YZr2Ni3InBi2 (Imm2), temperature: 900, bands: hse06, carriers: electrons, doping: 19; AMSET without the carriers' screening of phonons (r2SCAN's bands fitted to HSE06's, with spin-orbit coupling); Seebeck coefficient calculated with AMSET at 900 K and an electron concentration of 10¹⁹ cm⁻³ -232 μV/K; AMSET power factor at 900 K and optimal electron doping 108.4 μW/(cm K²); n-type PF_max at 900 K (AMSET, best axis) 140.9 μW/(cm K²); AMSET n-type PF_best/PF_worst at 900 K and the optimal doping for the best axis 1.5; ZT at optimal n-type doping (T = 900 K, assumed κ_L) 1.86
Ra2YBiO6 (Fm-3m), temperature: 900, bands: hse06, carriers: electrons, doping: 19; AMSET without the carriers' screening of phonons (r2SCAN's bands fitted to HSE06's, with spin-orbit coupling); Seebeck coefficient calculated with AMSET at 900 K and an electron concentration of 10¹⁹ cm⁻³ -411 μV/K; AMSET power factor at 900 K and optimal electron doping 4.1 μW/(cm K²); n-type PF_max at 900 K (AMSET, best axis) 4.1 μW/(cm K²); AMSET n-type PF_best/PF_worst at 900 K and the optimal doping for the best axis 1.0; ZT at optimal n-type doping (T = 900 K, assumed κ_L) 0.31
Bi6WO12 (R-3), temperature: 900, bands: hse06, carriers: electrons, doping: 19; AMSET without the carriers' screening of phonons (r2SCAN's bands fitted to HSE06's, with spin-orbit coupling); Seebeck coefficient calculated with AMSET at 900 K and an electron concentration of 10¹⁹ cm⁻³ -434 μV/K; AMSET power factor at 900 K and optimal electron doping 2.5 μW/(cm K²); n-type PF_max at 900 K (AMSET, best axis) 3.2 μW/(cm K²); AMSET n-type PF_best/PF_worst at 900 K and the optimal doping for the best axis 3.1; ZT at optimal n-type doping (T = 900 K, assumed κ_L) 0.20
ordered Cu2Cd0.5Zn0.5O4 (I-4), temperature: 900, bands: hse06, carriers: electrons, doping: 19; AMSET without the carriers' screening of phonons (r2SCAN's bands fitted to HSE06's, with spin-orbit coupling); Seebeck coefficient calculated with AMSET at 900 K and an electron concentration of 10¹⁹ cm⁻³ -520 μV/K; AMSET power factor at 900 K and optimal electron doping 7.7 μW/(cm K²); n-type PF_max at 900 K (AMSET, best axis) 8.2 μW/(cm K²); AMSET n-type PF_best/PF_worst at 900 K and the optimal doping for the best axis 1.1; ZT at optimal n-type doping (T = 900 K, assumed κ_L) 0.53
wurtzite beryllium telluride, temperature: 900, bands: hse06, carriers: electrons, doping: 19; AMSET without the carriers' screening of phonons (r2SCAN's bands fitted to HSE06's, with spin-orbit coupling); Seebeck coefficient calculated with AMSET at 900 K and an electron concentration of 10¹⁹ cm⁻³ -540 μV/K; AMSET power factor at 900 K and optimal electron doping 104.4 μW/(cm K²); n-type PF_max at 900 K (AMSET, best axis) 121.8 μW/(cm K²); AMSET n-type PF_best/PF_worst at 900 K and the optimal doping for the best axis 1.7; ZT at optimal n-type doping (T = 900 K, assumed κ_L) 2.65
barium polonide (P63/mmc), temperature: 900, bands: hse06, carriers: electrons, doping: 19; AMSET without the carriers' screening of phonons (r2SCAN's bands fitted to HSE06's, with spin-orbit coupling); Seebeck coefficient calculated with AMSET at 900 K and an electron concentration of 10¹⁹ cm⁻³ -451 μV/K; AMSET power factor at 900 K and optimal electron doping 11.5 μW/(cm K²); n-type PF_max at 900 K (AMSET, best axis) 12.8 μW/(cm K²); AMSET n-type PF_best/PF_worst at 900 K and the optimal doping for the best axis 1.4; ZT at optimal n-type doping (T = 900 K, assumed κ_L) 0.68
BaAc2ZnTe5 (I4/mcm), temperature: 900, bands: hse06, carriers: electrons, doping: 19; AMSET without the carriers' screening of phonons (r2SCAN's bands fitted to HSE06's, with spin-orbit coupling); Seebeck coefficient calculated with AMSET at 900 K and an electron concentration of 10¹⁹ cm⁻³ -345 μV/K; AMSET power factor at 900 K and optimal electron doping 2.5 μW/(cm K²); n-type PF_max at 900 K (AMSET, best axis) 3.9 μW/(cm K²); AMSET n-type PF_best/PF_worst at 900 K and the optimal doping for the best axis 75.2; ZT at optimal n-type doping (T = 900 K, assumed κ_L) 0.20
RbSn3Sb3 (Cmc21); AMSET without the carriers' screening of phonons (r2SCAN's bands fitted to HSE06's, with spin-orbit coupling); Seebeck coefficient calculated with AMSET at 900 K and an electron concentration of 10¹⁹ cm⁻³ -460 μV/K; electron POP scattering rate at 900 K (undoped crystal) 137.1 per ps; ratio of POP to total scattering rate for electrons in the pristine crystal at T = 900 K 84 %